{"compound": "AlGa2P3", "space_group": "Cm", "system": "at p = 1 GPa", "method": "DFT (r2SCAN)", "remark": "doubtful", "electron effective mass [m_e]": 0.29}